Simulation summary

[r2SCAN+rVV10] wurtzite ZnO with Mg on 16.7% of the cation sites, (0001) film at -1% biaxial strain, one quasi-random Zn40Mg8O48 cell: CN_eff(Zn) = 4.0, mean interatomic distance from Zn to its bonded neighbors = 1.962 Å, CN_eff(Mg) = 4.0, mean interatomic distance from Mg to its bonded neighbors = 1.951 Å, CN_eff(O) = 4.0, mean interatomic distance from O to its bonded neighbors = 1.960 Å
[r2SCAN+rVV10] tetragonal (P42/nmc) Hf0.5Zr0.5O2:Zn with Zn at a cation-site fraction of 3.12% and compensating V_O at an O-site fraction of 1.56%, -2% biaxial strain relative to the polar phase's (111) plane, lowest-energy orientation for this phase, one Zr16Hf15ZnO63 SQS cell (remark: the tetragonal cell is distorted, and is tetragonal only on average): CN_eff(Zn) = 3.7, mean interatomic distance from Zn to its bonded neighbors = 1.969 Å, CN_eff(Hf) = 6.4, mean interatomic distance from Hf to its bonded neighbors = 2.117 Å, CN_eff(Zr) = 6.5, mean interatomic distance from Zr to its bonded neighbors = 2.144 Å
[r2SCAN+rVV10] wz-ZnO with a cation-site Mg concentration of 50%, (0001) growth plane, +3% biaxial strain, disorder represented by a single quasi-random Zn24Mg24O48 supercell: CN_eff(Zn) = 4.0, mean interatomic distance from Zn to its bonded neighbors = 1.990 Å, CN_eff(Mg) = 4.0, mean interatomic distance from Mg to its bonded neighbors = 1.983 Å, CN_eff(O) = 4.0, mean interatomic distance from O to its bonded neighbors = 1.987 Å